Calculated properties

PET-OMat-S (machine-learned potential) predicts that Ta6SnGe (Pm-3) (+1% biaxial strain in the (001) plane) has a volume per atom of 18 Å3/atom.
PBE gives Ga2Fe3Mn3C2 (P-4m2, #115) a volume per atom of 11 Å3/atom.
CHGNet 0.3.0 (machine-learned potential) gives AlSc3N4 (Pm, #6) (remark: doubtful) a volume per atom of 13 Å3/atom.
PBE predicts that InGa3B4O12 (R32) (-1.6% biaxial strain in the (0001) plane) has a volume per atom of 10 Å3/atom.